Computed values

When a free-standing (101) film of 6 cation layers cut from anatase (I41/amd) TiO2 (2×1 cell, bare, doped with 1 Y for Ti and 1 interstitial H per 39 Å² cell, dopants in the outermost cation layer) is calculated with PBEsol on r2SCAN+rVV10 geometries (remark: not checked against measurements), the solution energy (taking up bixbyite Y2O3 and H2O and giving off rutile TiO2) is -0.029 eV per Y and the change in E_vac(dopant side) − E_vac(far side) due to doping is -1.45 eV. When an unsupported (001) nanosheet comprising 6 cationic layers of orthorhombic Pca21-ZrO2 (polar c axis, 1×2 cell, 2 OH⁻ on the P+ face and 2 H⁺ on the P− face, 2 Y_Zr + 1 V_O per 53 Å² cell, Y in the outermost cation layer of the P− face) is calculated with LDA on r2SCAN+rVV10 geometries (remark: not checked against measurements; includes a lasting rearrangement of the host), the energy of solution of cubic bixbyite Y2O3 with formation of monoclinic ZrO2 is -0.404 eV per Y.